compound	space group	case	theory	interstitial Cu migration barrier along the lowest-energy path [eV]
Lu<sub>2</sub>Mg<sub>3</sub>O<sub>6</sub>	Cmc2<sub>1</sub>	ion: Cu, by: interstitial, directions: 1	r2SCAN (on a learned potential's structures, which DFT didn't relax again where its forces were small, with any size correction from that potential's own relaxations)	1.65
6H-BaTcO<sub>3</sub>	P6<sub>3</sub>/mmc	-	r2SCAN (on a learned potential's structures, which DFT didn't relax again where its forces were small, with any size correction from that potential's own relaxations)	2.06